Simulation summary

Task: estimate the LDA result for zinc blende Al0.75Sc0.25N with Y on 4.17% of the cation sites (stress-free, one quasi-random Al34Sc12Y2N48 cell) (remark: not checked against measurements).
Answer: lattice parameter a 4.492 Å

Task: estimate the HISS result for missing O atom near the interface of amorphous HfO2 with amorphous InGa3Zn2O8 (0.1 Å into the amorphous HfO2 from interface 2, total charge +1, reaction: H in the O vacancy → the vacancy + H on a nearby anion) (remark: one path at one site in one model; the products have a lower arrangement; not checked against measurements).
Answer: activation energy for the reverse reaction, Ea,r 0.29 eV and total-energy change from initial to final state 1.25 eV

Task: estimate the r²SCAN on r²SCAN+rVV10 geometries result for one H2 molecule in amorphous TiSi2O6 (at one cell's bottleneck, in a ring of 3 Ti, 3 Si and 6 O atoms, centred 2.16 Å from the nearest atom of the undisturbed glass, closest contact H to O 2.19 Å) (remark: not checked against measurements; a learned potential made the glass).
Answer: activation energy of permeability (peak of the lowest-barrier path across the glass, gas-phase reference) 0.52 eV and energy barrier for diffusion along the easiest path through the glass (highest point minus lowest-energy site) 0.57 eV

Q: What does r²SCAN+rVV10 give for a vacuum-separated HfO2 (-111) slab containing 5 cation layers and constructed from the monoclinic structure (space group P21/c) (4 × (O → 2 F) per face per cell, cell area 44 Å²) (remark: not checked against measurements)?
A: The ECoN in cation layer 1 from the surface (mean of both sides) is 6.6, the ECoN in cation layer 2 from the surface (mean of both sides) is 6.8 and the ECoN in cation layer 3 from the surface (mean of both sides) is 6.7.